DFT results

compound & symmetry & theory & result \\
\hline
YCu4Zn8 & I4/mmm & first-order quasi-harmonic phonons in HSE06 (with r2SCAN's k-mesh correction) & HSE06 share of the thermal expansion from γ > 0 modes offset by γ < 0 modes at room temperature 0.00 % \\
orthorhombic Hf$_{3}$RhO & No. 63 & first-order quasi-harmonic phonons in HSE06 (with r2SCAN's k-mesh correction) & HSE06 share of the thermal expansion from γ > 0 modes offset by γ < 0 modes at room temperature 0.00 %; HSE06 axial thermal expansivity along a at room temperature 22.4 ppm/K; b-axis CTE (HSE06, 300 K) 10.4 ppm/K; c-axis CTE (HSE06, 300 K) -1.2 ppm/K; lowest principal CTE at room temperature (HSE06) -1.2 ppm/K; highest directional linear thermal expansivity at room temperature calculated with HSE06 22.4 ppm/K \\